Simulation summary

MnZr3Sc3Te2 (P-62m); r²SCAN; magnetic moment on the scandium atom 0.08 Bohr magnetons; magnetic moment on the zirconium atom -0.05 Bohr magnetons; magnetic moment on the manganese atom 2.89 Bohr magnetons
C30H38N4O6S2 (P-1); r2SCAN+rVV10; avg. Bader charge (C) 0.03 e; avg. Bader charge (H) 0.15 e; avg. Bader charge (O) -1.42 e; avg. Bader charge (N) -1.18 e; avg. Bader charge (S) 3.39 e